DFT results

With transition-state theory on optB88-vdW//r2SCAN+rVV10, we obtain for the reaction O-H* + HfCp2Me2 → O-Hf(C5H5)Me2* + CpH (HfCp2Me2 = bis(cyclopentadienyl)dimethylhafnium) at a full inhibitor layer of aniline (bound by aniline + OH* → C6H6N* + H2O; 4.2 per nm²), less one molecule per cell, on non-crystalline HfO2 with 6.7 surface OH groups per square nanometer (1.19 nm² supercell, gas pressure 10 Pa) (remark: not checked against measurements; a surface atom is drawn up, over an unknown barrier; an unconfirmed saddle; one patch of a glass that a learned potential made; with estimated vibrations) a log10 of the net turnover frequency in s⁻¹ at 150 °C, neglecting competing reactions of -21.5, a log10 of the net turnover frequency in s⁻¹ at 250 °C, neglecting competing reactions of -17.9 and a log10 of the net turnover frequency in s⁻¹ at 350 °C, neglecting competing reactions of -15.4.

With harmonic transition-state theory on RPBE//rev-vdW-DF2, we obtain for PF2(ads) → PF(ads) + F(ads) on IrAl(110) with mixed Al/Ir termination (remark: an adsorbate has partly split; the saddle has no imaginary mode on a rigid slab; an earlier saddle may be higher) a log10 of the reverse rate constant in s⁻¹ at 300 °C, per site at unit coverages of 9.5.

Calculations on a trivalent carbon defect bonded to three silicon atoms near the interface of SiO2 on the polar faces of 4H-SiC (0.8 Å into the 4H-SiC from interface 2, the C face, (000-1), of 4H-SiC against SiO2, total charge 0, reaction: C-H → bare C + H in a nearby bond) with HISS + transition-state theory with a kT/h prefactor (remark: one path at one site in one model; the same calculation in HSE06 missed its lab check) yield a log10 kf (kf in s⁻¹, ZPE-corrected) at 125 °C of -34.1, a log10 kf (kf in s⁻¹, ZPE-corrected) at 400 °C of -14.7, a log10 of the reverse-reaction rate per second with zero-point vibrational energy correction, 125 °C of 9.1 and a log10 of the reverse-reaction rate per second with zero-point vibrational energy correction, 400 °C of 10.9.

With transition-state theory on r2SCAN+rVV10, we obtain for bis(ethylcyclopentadienyl)ruthenium adsorbed on a full inhibitor layer of ethanol (bound by EtOH → C2H5O* + ½ H2; 6.7 per nm²) on clean TiN (100) facet (1.78 nm² supercell, gas pressure 10 Pa) (remark: not checked against measurements; with estimated vibrations) a log₁₀ of the equilibrium fractional surface coverage of the undissociated molecule at 250 °C, reactions excluded of -9.2.

With one-shot HSE06 on r2SCAN+rVV10 orbitals and geometries, we obtain for a t-ZrO2 (001) slab in vacuum (P42/nmc, 6 cation layers) (1 O replaced with 1 NH per face per 26 Å² surface unit cell, indices based on a 3.6 × 3.6 × 5.2 Å unit cell) (remark: not checked against measurements; sensitive to the arrangement of H; the k-mesh can miss a band edge) an average bulk-based EA of the two surfaces of 2.05 eV.

Calculations on the band of the rock of NH2 bonded to Ga (mixed with the rock of NH3 bonded to Ga; wag of NH2 bonded to Ga; the highest in wavenumber of 3 such; one mode per cell) on GaN(0001), with NH2 on three in four of the top Ga atoms and NH3 on the rest (1.0 nm² cell) with r2SCAN+rVV10 (remark: the slab has an unscreened polarization field) yield a portion of the band attributable to the stated motion of 46 %.

Calculations on an O atom (bonded to 2 In and 1 Ga at 1.86 to 2.10 Å) in a-InGaZnO (In:Ga:Zn = 4:2:3) (melt-quench model no. 6, without defects) with DFT-r2SCAN (remark: such values missed their lab check; a learned potential made the glass) yield a C_Q(¹⁷O) of 4.64 MHz and an asymmetry parameter η of the electric field gradient tensor of 0.64.

With DFT-HSE06, we obtain for O substituting for Se in freestanding pentagonal-structured monolayer PdSe2 (remark: a hybrid suits the metal reservoir poorly; a lower bound, as the guest's own compounds aren't counted; not checked against measurements) an E^f(q = 0) at the Se-rich limit, O chemical potential set by gaseous O2 of 0.43 eV and an E^f(q = 0) at the Pd-rich limit, O chemical potential set by gaseous O2 of -0.22 eV.

With RPBE//rev-vdW-DF2, we obtain for the reaction RhCp(CO)2(g) + SiHCl3(g) + 3/2 H2(g) → RhSi(s) + CpH(g) + 2 CO(g) + 3 HCl(g) (remark: this method missed its lab check, putting depositions too far uphill) an electronic reaction energy ΔEr of 1.90 eV, a Gibbs free energy of reaction at 200 °C and 1 bar partial pressure of each gas of 0.15 eV, a Gibbs free energy of reaction at 300 °C and 1 bar partial pressure of each gas of -0.20 eV and a Gibbs free energy of reaction at 400 °C and 1 bar partial pressure of each gas of -0.55 eV.

Calculations on the gas-phase dissociative ionization e⁻ + MoO2Cl(NEt2) → MoOCl(NEt2) + O⁺ + 2 e⁻ with r2SCAN-D4//ωB97X-D3(BJ) (remark: not checked against measurements; a ground state's spin is unsure) yield a thermodynamic threshold energy at 0 K of 20.51 eV.

With a mean-field microkinetic model on r2SCAN+rVV10//rev-vdW-DF2 (worse than guessing on published processes), we obtain for thermal ALD of Ru on Ru(0001) from Ru(Me-amd)2(CO)2, then O2, then NH3 (doses: 10 Pa for 2 s then 100 Pa for 10 s then 100 Pa for 10 s, with 5 s purges, Me-amd: N,N'-dimethylacetamidinate) (remark: this model missed its lab check; the model has no sink for the precursor's carbon, so any that stays limits growth; self-limited growth) a net number of Ru atoms deposited per unit area per cycle at 300 °C of 3.7 atoms/nm² and a net number of Ru atoms deposited per unit area per cycle at 400 °C of 4.9 atoms/nm².

With r2SCAN-D4//ωB97X-D3(BJ), we obtain for the dissociative (e,2e) ionization of gas-phase RuI2(CO)2 to CO⁺ and neutral RuI2(CO) (remark: not checked against measurements) a thermodynamic threshold energy at 0 K of 15.88 eV.

With r2SCAN ΔSCF, we obtain for the nearest metal to an H on metal at an O vacancy holding two H (charge 0) in Ga2O3 in the amorphous state (remark: not checked against measurements; a learned potential made the glass) a mean Ga 2p core-level binding-energy shift over 8 Ga sites (relative to the Ga mean in the defect-free film) of 0.07 eV, a Ga 2p CLS (min. of 8 Ga sites, site BE minus average Ga BE in the defect-free film) of -0.40 eV, an Eb(Ga 2p, highest of 8 Ga sites) − Eb(Ga 2p, defect-free film mean) of 0.60 eV and a site-to-site variation (1σ) in the Ga 2p core-level shift across the 8 sites where the atom in question is Ga of 0.32 eV.

Calculations on the polar orthorhombic Pca2_1 phase of HfO2 with 12.5% of its cations replaced by Al plane by plane in adjacent planes normal to its a axis and 3.12% of its O sites vacant for charge compensation (stress-free Hf28Al4O62 supercell, uniform ferroelectric switching through the tetragonal phase) with DFT-PBEsol (remark: not checked against measurements; the tetragonal structure is distorted) yield a ferroelectric switching barrier of 50.8 meV per formula unit, a reaction energy of polarization switching, E_final − E_initial, without dopant rearrangement of 18.6 meV per formula unit and a switched charge density along c divided by two (Ps) of 36.6 μC cm⁻².

Calculations on the aqueous oxidation of the Si-H bond of Si(SiH3)2(OH)-H (a cluster model of silicon) by peracetic acid (3 further explicit waters, etchant at 1 mol/L, multistep oxidation) with ωB97M-V/SMD//B3LYP-D4 (remark: this method missed its lab check) yield a gas-phase electronic energy term in the Gibbs free energy barrier ΔG‡ at 25 °C of 56.9 kJ/mol, a continuum solvation correction ΔΔG_solv to the free-energy barrier at 25 °C of -10.8 kJ/mol, a ΔZPVE term in ΔG‡ (25 °C) of -0.9 kJ/mol, a thermal enthalpy contribution to the Gibbs free energy of activation at 25 °C of 0.7 kJ/mol and an entropy term (-TΔS) of the free energy barrier at 25 °C of 52.0 kJ/mol.

Calculations on interstitial S in the subsurface of Si-terminated tetragonal MoSi2(112) (S coverage of 1.2 atoms/nm², most favorable site at most 2.15 Å beneath the surface) with rev-vdW-DF2 (remark: metastable, as a structure with a displaced host atom lies over 1 eV lower) yield a frozen-host frequency of the lowest-lying of the three vibrational modes of the sulfur atom of 295 cm⁻¹, an intermediate frequency among the three frozen-host vibrational modes of the sulfur atom of 323 cm⁻¹ and a frequency ν of the stiffest of the three localized S modes with the host held fixed of 454 cm⁻¹.

Calculations on a H interstitial in RuSi (Pm-3m) (H absorbed from H2 gas into its preferred site, coordinated to 2 Ru and 2 Si) with RPBE on rescaled r2SCAN geometries (remark: not checked against measurements) yield an E_sol (no ZPE) of 1.85 eV and an energy of solution corrected for zero-point vibrations using r2SCAN frequencies of 1.94 eV.

Calculations on an O atom (of a hydroxyl; neighbours Zn at 1.92 Å (which has 4 O), Zn at 2.05 Å (3 O); H at 0.982 Å; 0.98 Å from the defect) at interstitial H (charge -1; as a hydroxyl; nearest metals Zn at 2.5 Å, Zn at 2.5 Å, Zn at 2.6 Å, Zn at 2.8 Å and Zn at 3.0 Å) in a-InGaZnO (In:Ga:Zn = 1:3:6) with LAK on r2SCAN geometries (remark: such values missed their lab check; a learned potential made the glass; it may ionize in a larger cell; metals trap two of the electrons, and in HSE06 such forms are almost never as stable as charge +1) yield a C_Q(¹⁷O) of -5.50 MHz and an asymmetry parameter η of the electric field gradient tensor of 0.62.

With DFT-PBEsol, we obtain for Cr diffusion along the Σ5 (310)[001] symmetric tilt grain boundary in fcc Au (remark: the same calculation in r2SCAN missed its lab check) a diffusion activation energy along [1-30], including any defect formation of 1.25 eV.

Calculations on an O atom (bonded to 3 Zn; 2.53 Å from the defect) at interstitial H (charge -1; as H on metal; nearest metals Zn at 1.6 Å, Zn at 1.7 Å, Zn at 3.2 Å, Zn at 3.2 Å and Zn at 3.2 Å) in amorphous GaZnO_x (Ga/Zn = 1/5) with DFT-r2SCAN (remark: not checked against measurements; a learned potential made the glass; usually not the lowest form at this charge; without the cell's charged background, about 0.2 eV higher per unit of positive charge; with the core hole its sign may differ) yield an initial-state O 1s core-level binding energy shift relative to the O average in the defect-free film of -1.13 eV and an initial-state ΔBE(O 1s) vs. the same atom without the defect of -0.41 eV.

With ωB97M-V/SMD//B3LYP-D4 with no outer waters, we obtain for the aqueous conversion of [Cu(C7H6N2)(H2O)2]⁺ (distorted T-shaped, singlet, ligand bound by 1 ring N, protonated at ring N) to [Cu(C7H6N2)(H2O)3]⁺ (tetrahedral, singlet, ligand bound by 1 ring N, protonated at ring N) (balanced by liquid water; ligand, in any protonation state: benzimidazole) (remark: not checked against measurements) a ΔG°(25 °C) of 14.6 kJ/mol.

With DD-RSH-CAM, we obtain for a Cl interstitial in wurtzite CdSe (remark: a lower state may be missing; a further charge may be stable; this method missed its lab check) a lower limit of the stable charge states of -1 e.

With PBEsol ΔSCF on r2SCAN geometries, we obtain for a Si vacancy paired with F at the O position in quartz (SiO2) (P3221) (charge -3, atom: F with 1 Si at 1.58 Å, part of the defect) (remark: such values missed their lab check, which had only other elements; an unsure alignment) a F 1s core-level shift with respect to F_O in the +1 charge state of -5.86 eV.

With DFT-PBEsol, we obtain for BaTiO3 (perovskite) ((110) film, biaxial ε∥ = -2%, SG Amm2, pc axes a ≤ b) (remark: not checked against measurements) a unit cell parameter a of 3.978 angstrom, a unit-cell dimension b of 3.978 angstrom, a cell length c of 3.910 angstrom, a cell volume per formula unit of 61.83 Å^3, an average bond angle at the anions bridging octahedra of 173.3 ° and a maximum deviation from 90° of the angles between lattice vectors of 1.9 °.